Calculated properties

Task: estimate the harmonic transition-state theory on RPBE//rev-vdW-DF2 result for H–N bond scission in adsorbed NH to give adatoms on Rh(111) precovered with NH at 6.0 nm⁻² (in-plane cell area 1.01 nm²) (remark: the layer rearranges into a higher form than its reference, and a lower one may exist).
Answer: log10(k1/s⁻¹), forward step, T = 200 °C 2.1, log10(k1/s⁻¹), forward step, T = 300 °C 4.1, log10(k1/s⁻¹), forward step, T = 400 °C 5.5 and log10 of the reverse rate constant in s⁻¹ at 300 °C, per site at unit coverages 4.0

Task: estimate the harmonic transition-state theory on RPBE//rev-vdW-DF2 result for SiH3N(C(CH3)(NCH3))(CH3)* → Me-amd* + SiH3* on the Ru/Si-terminated (110) surface of CsCl-type RuSi (Me-amd: N,N'-dimethylacetamidinate) (remark: it probably has a faster way to split).
Answer: log10(k1/s⁻¹), forward step, T = 200 °C 3.2, log10(k1/s⁻¹), forward step, T = 300 °C 4.8, log10(k1/s⁻¹), forward step, T = 400 °C 6.0, log10 of the reverse rate constant in s⁻¹ at 300 °C, per site at unit coverages 3.8 and common logarithm of the reaction probability per molecule striking the surface from the gas at 300 °C -8.6

Q: What does harmonic transition-state theory on optB88-vdW//rev-vdW-DF2 give for the reaction Co(iPr-amd)* → Co* + iPr-amd* on Co/Si-terminated CoSi2(110) (iPr-amd: N,N'-diisopropylacetamidinate) (remark: the same calculation in rev-vdW-DF2 missed its lab check on barriers)?
A: The log10(k1/s⁻¹), forward step, T = 200 °C is 8.3, the log10(k1/s⁻¹), forward step, T = 300 °C is 9.0, the log10(k1/s⁻¹), forward step, T = 400 °C is 9.5 and the log10 of the reverse rate constant in s⁻¹ at 300 °C, per site at unit coverages is 5.8.

Task: estimate the harmonic transition-state theory on optB88-vdW//rev-vdW-DF2 result for the reaction chain-C6* → CCCC* + C2* on Ni-terminated δ-Ni2Si(100) (axes b < a < c) (chain-C6: a chain of bare carbon atoms) (remark: the same calculation in rev-vdW-DF2 missed its lab check on barriers).
Answer: log10(k1/s⁻¹), forward step, T = 200 °C -4.5, log10(k1/s⁻¹), forward step, T = 300 °C -1.7, log10(k1/s⁻¹), forward step, T = 400 °C 0.4 and log10 of the reverse rate constant in s⁻¹ at 300 °C, per site at unit coverages 3.4

Q: What does harmonic transition-state theory on optB88-vdW//rev-vdW-DF2 give for the reaction Ir(CH2CHCHCH2)* → Ir(CH2CHCCH2)* + H* on Ir(111) (remark: the same calculation in rev-vdW-DF2 missed its lab check on barriers)?
A: The log10(k1/s⁻¹), forward step, T = 200 °C is 2.8, the log10(k1/s⁻¹), forward step, T = 300 °C is 4.4, the log10(k1/s⁻¹), forward step, T = 400 °C is 5.5 and the log10 of the reverse rate constant in s⁻¹ at 300 °C, per site at unit coverages is 6.0.

Q: What does harmonic transition-state theory on RPBE//rev-vdW-DF2 give for the reaction Mo(OH)* + H* → Mo* + H2O* on Mo/N-terminated β-Mo2N(001) (remark: the saddle is only one stage's, and another may be higher; a much lower path may exist; DFT didn't follow the whole path)?
A: The lg(kf/s⁻¹) at 200 °C, site-normalised, unit coverages is -12.2, the lg(kf/s⁻¹) at 300 °C, site-normalised, unit coverages is -8.0, the lg(kf/s⁻¹) at 400 °C, site-normalised, unit coverages is -5.1 and the log10 of the reverse rate constant in s⁻¹ at 300 °C, per site at unit coverages is 6.4.

Task: estimate the harmonic transition-state theory on optB88-vdW//rev-vdW-DF2 result for the reaction Ru(dmbd)(CO)3* → Ru(dmbd)(CO)2* + CO* on Ru(0001) precovered with 7.5 O per nm² (1.59 nm² cell, dmbd: 2,3-dimethylbutadiene) (remark: the same calculation in rev-vdW-DF2 missed its lab check on clean surfaces' barriers; an adsorbed state may be short-lived; may be too fast, as any rise to the separated fragments isn't counted).
Answer: log10(k1/s⁻¹), forward step, T = 200 °C 11.0, log10(k1/s⁻¹), forward step, T = 300 °C 11.5 and log10(k1/s⁻¹), forward step, T = 400 °C 11.9

Q: What does harmonic transition-state theory on rev-vdW-DF2 give for Ta(NH3)Br5* → Ta(HBr)(NH2)Br4* on the N-terminated ε-TaN(10-11) surface (remark: this method missed its lab check on barriers; the path may rise further; only an estimate, as no saddle converged)?
A: The log10(k1/s⁻¹), forward step, T = 200 °C is 5.3, the log10(k1/s⁻¹), forward step, T = 300 °C is 6.7 and the log10(k1/s⁻¹), forward step, T = 400 °C is 7.6.

Task: estimate the harmonic transition-state theory on optB88-vdW//rev-vdW-DF2 result for splitting of chemisorbed CH3OH into adsorbed CH3O and a hydrogen adatom on Al-terminated Al3Ti(110) (remark: the same calculation in rev-vdW-DF2 missed its lab check on barriers).
Answer: log10(k1/s⁻¹), forward step, T = 200 °C 9.1, log10(k1/s⁻¹), forward step, T = 300 °C 9.7, log10(k1/s⁻¹), forward step, T = 400 °C 10.2, log10 of the reverse rate constant in s⁻¹ at 300 °C, per site at unit coverages 0.8 and common logarithm of the reaction probability per molecule striking the surface from the gas at 300 °C -0.6

Q: What does harmonic transition-state theory on optB88-vdW//rev-vdW-DF2 give for splitting of chemisorbed SiBr2Cl2 into adsorbed SiBr2Cl and a chlorine adatom on Si-terminated NbSi2(10-12) (remark: the same calculation in rev-vdW-DF2 missed its lab check on barriers; a lower path, on which other bonds change too, may exist)?
A: The log10(k1/s⁻¹), forward step, T = 200 °C is 8.0, the log10(k1/s⁻¹), forward step, T = 300 °C is 8.8, the log10(k1/s⁻¹), forward step, T = 400 °C is 9.4, the log10 of the reverse rate constant in s⁻¹ at 300 °C, per site at unit coverages is -2.0 and the common logarithm of the reaction probability per molecule striking the surface from the gas at 300 °C is -3.4.

Task: estimate the harmonic transition-state theory on RPBE//rev-vdW-DF2 result for the elementary step MoO(C2H5)Cl2* + * → MoO(C2H4)Cl2* + H* on Mo(110).
Answer: log10(k1/s⁻¹), forward step, T = 200 °C 6.3, log10(k1/s⁻¹), forward step, T = 300 °C 7.5, log10(k1/s⁻¹), forward step, T = 400 °C 8.3 and log10 of the reverse rate constant in s⁻¹ at 300 °C, per site at unit coverages 3.7

Task: estimate the harmonic transition-state theory on rev-vdW-DF2 result for the MoSi2(10-11) surface reaction SiHF* → SiF* + H* (hexagonal crystal structure, Si-terminated slab) (remark: this method missed its lab check on barriers; an earlier saddle may be higher; no saddle was found on the path).
Answer: log10(k1/s⁻¹), forward step, T = 200 °C 12.4, log10(k1/s⁻¹), forward step, T = 300 °C 12.5, log10(k1/s⁻¹), forward step, T = 400 °C 12.7 and log10 of the reverse rate constant in s⁻¹ at 300 °C, per site at unit coverages 8.7

Q: What does harmonic transition-state theory on optB88-vdW//rev-vdW-DF2 give for scission of the bond between Al and CH3CH(CH2)CH3 in Al(CH3CH(CH2)CH3)2(acac)* giving Al(CH3CH(CH2)CH3)(acac)* + CH3CH(CH2)CH3* on the Al/Rh-terminated RhAl(110) slab (acac: acetylacetonate) (remark: the same calculation in rev-vdW-DF2 missed its lab check on barriers; only an estimate, as no saddle converged)?
A: The log10(k1/s⁻¹), forward step, T = 200 °C is 7.6, the log10(k1/s⁻¹), forward step, T = 300 °C is 8.4, the log10(k1/s⁻¹), forward step, T = 400 °C is 9.0, the log10 of the reverse rate constant in s⁻¹ at 300 °C, per site at unit coverages is 4.3 and the common logarithm of the reaction probability per molecule striking the surface from the gas at 300 °C is 0.0.

Q: What does harmonic transition-state theory on rev-vdW-DF2 give for cyclo[CH(SiCl)CHCHCHCH](ads) → C5H5(ads) + SiCl(ads) over Ni/Si-terminated NiSi (111) (remark: this method missed its lab check on barriers; the saddle has no imaginary mode on a rigid slab)?
A: The log10(k1/s⁻¹), forward step, T = 200 °C is 6.2, the log10(k1/s⁻¹), forward step, T = 300 °C is 7.4, the log10(k1/s⁻¹), forward step, T = 400 °C is 8.3 and the log10 of the reverse rate constant in s⁻¹ at 300 °C, per site at unit coverages is -0.1.

Q: What does harmonic transition-state theory on rev-vdW-DF2 give for the loss of one H atom from adsorbed CH3C(CH2)NCCHN to the Co/Si-terminated CoSi(100) surface, leaving CH3C(CH)NCCHN* and H* (remark: this method missed its lab check on barriers)?
A: The log10(k1/s⁻¹), forward step, T = 200 °C is 7.2, the log10(k1/s⁻¹), forward step, T = 300 °C is 8.4, the log10(k1/s⁻¹), forward step, T = 400 °C is 9.3 and the log10 of the reverse rate constant in s⁻¹ at 300 °C, per site at unit coverages is 11.4.

Q: What does harmonic transition-state theory on RPBE//rev-vdW-DF2 give for the reaction Al(CH3)3* → Al(CH3)2* + CH3* on Al-terminated θ-CuAl2(001) precovered with 1.6 dmap per nm² (1.83 nm² cell, dmap: 1-dimethylamino-2-propoxide) (remark: the layer rearranges into a higher form than its reference, and a lower one may exist; may be too fast, as any rise to the separated fragments isn't counted; the reactant is unbound in this method, so this means little)?
A: The log10(k1/s⁻¹), forward step, T = 200 °C is 13.0, the log10(k1/s⁻¹), forward step, T = 300 °C is 13.1 and the log10(k1/s⁻¹), forward step, T = 400 °C is 13.1.